Computed values

substitutional gallium (Ga_Si) near the interface in an amorphous SiO2-on-InGaZnO4 stack, both layers amorphous, 0.3 Å into the amorphous SiO2 from interface 2, at a site bonded to 4 O, Fermi level at the VBM of amorphous InGaZnO4, against α-Ga and Si; HISS (remark: one site in one model; a hybrid's energy for a metal is a doubtful reference; not checked against measurements); ΔHf (q = +1): 4.14 eV; ΔHf (q = 0): 5.09 eV; ΔHf (q = -1): 6.49 eV
near-interface As vacancy in Al2O3/In0.5Ga0.5As(110), 9.1 Å into the In0.5Ga0.5As from interface 2, the lower (110) face of In0.5Ga0.5As against Al2O3, at a site bonded to 2 Ga + 2 In, Fermi level at the VBM of In0.5Ga0.5As, against grey As; DFT-HSE06 (remark: one site in one model; the defect moves or rebonds away from this site; not checked against measurements); ΔHf (q = -3): 5.79 eV